Within HISS, the B_{Si}-Va_{Si} associate in zinc-blende SiGe (F-43m) (an ordered alloy, net spin 2 μB at charge -1 and 1 μB at charge -2) (remark: the spin is unsure; the pair isn't bound at some charges; such values missed their lab check) is found to have a vertical emission energy if radiative (electron capture at charge -1) of 0.15 eV, a vertical photoionization energy (electron release from charge -2) of 0.43 eV, a vertical emission energy if radiative (hole capture at charge -2) of 0.92 eV and a vertical photoionization energy (hole release from charge -1) of 1.20 eV.

B_{Ge} in quartz-type germania (net spin 2 μB at charge +1 and 1 μB at charge 0, in a metastable form at charge 0) was studied in HSE06 (remark: the same atoms are lower as another defect; such energies were too low in their lab check), where its vertical emission energy if radiative (electron capture at charge +1) equals 3.80 eV and its vertical photoionization energy (hole release from charge +1) equals 1.78 eV.

Within r²SCAN, the Mg_{Si}-Si_{C} associate in 4H-silicon carbide (on the hexagonal site of Si and the quasi-cubic site of C, net spin 1 μB at charge +1 and 0 μB at charge 0, in a metastable form at charge 0) (remark: it has rearranged away from the named sites; one charge is never the lowest (negative U); such energies were too low in their lab check) is found to have a vertical emission energy if radiative (electron capture at charge +1) of 1.50 eV, a vertical photoionization energy (electron release from charge 0) of 2.49 eV, a vertical emission energy if radiative (hole capture at charge 0) of 0.11 eV and a vertical photoionization energy (hole release from charge +1) of 1.11 eV.

P_{O} in β-gallium(III) oxide (on the O site with 4 Ga neighbours at a mean 2.01 Å, net spin 1 μB at charge +4 and 0 μB at charge +3) was studied in r²SCAN (remark: it has rearranged away from the named sites; one charge is never the lowest (negative U); the same atoms are lower as another defect; an unsure charge correction; such energies were too low in their lab check), where its vertical emission energy if radiative (electron capture at charge +4) equals 0.50 eV.

The Sn_{Si}-H_{i} associate in alpha-quartz silica (P3221) (net spin 0 μB at charge +1 and 1 μB at charge 0) was studied in r²SCAN (remark: such energies were too low in their lab check), where its vertical emission energy if radiative (electron capture at charge +1) equals 1.48 eV, its vertical photoionization energy (electron release from charge 0) equals 5.24 eV, its vertical emission energy if radiative (hole capture at charge 0) equals 1.37 eV and its vertical photoionization energy (hole release from charge +1) equals 5.13 eV.

Within r²SCAN, the Be_{C}-H_{i} associate in carbon (Fd-3m) (net spin 1 μB at charge 0 and 0 μB at charge -1) (remark: such energies were too low in their lab check) is found to have a vertical emission energy if radiative (electron capture at charge 0) of 3.67 eV, a vertical photoionization energy (electron release from charge -1) of 3.98 eV, a vertical emission energy if radiative (hole capture at charge -1) of 0.38 eV and a vertical photoionization energy (hole release from charge 0) of 0.69 eV.

Within DD-r2SCAN, C_{O} in hafnia (Pca21) (on the O site with 4 Hf neighbours at a mean 2.18 Å, net spin 0 μB at charge +4 and 1 μB at charge +3, in a metastable form at charge +4) (remark: it has rearranged away from the named sites; such values missed their lab check) is found to have a vertical emission energy if radiative (electron capture at charge +4) of 2.54 eV, a vertical photoionization energy (electron release from charge +3) of 5.71 eV, a vertical emission energy if radiative (hole capture at charge +3) of 1.17 eV and a vertical photoionization energy (hole release from charge +4) of 4.33 eV.

Au on Zr's site in monoclinic ZrO2 (P21/c) (net spin 1 μB at charge -2 and 0 μB at charge -3, in a metastable form at charge -3) was studied in HISS (remark: the host also self-traps holes; such values missed their lab check), where its vertical emission energy if radiative (hole capture at charge -3) equals 2.76 eV and its vertical photoionization energy (hole release from charge -2) equals 5.80 eV.